First-principles data

According to PBEsol, Br2ClIn2Na in I4/mmm, tetragonal has a volume per atom of 31.3 Å³ per atom.